PBEsol predicts that HgPbTeSe in Pmm2 has a density of states within about 0.4 eV of the Fermi level of 0.192 states/eV per atom and an energy of mixing from HgPbSe2 and HgPbTe2 in the P-4m2 structure of 0.051 meV/atom.
rVV10 predicts that ordered HfTe0.5Se1.5 in Cm has a density of states within about 0.4 eV of the Fermi level of 0.159 states/eV per atom and an energy of mixing from HfSe2 and HfTe2 in the P-3m1 structure of 7.272 meV/atom.
PBEsol gives Zn4OTe3 in P-43m a density of states within about 0.4 eV of the Fermi level of 0.304 states/eV per atom.
PBEsol predicts that NiSn2 in Fm-3m (remark: doubtful: the k-mesh, or the interpolation on it, may be too coarse) has a density of states within about 0.4 eV of the Fermi level of 0.443 states/eV per atom.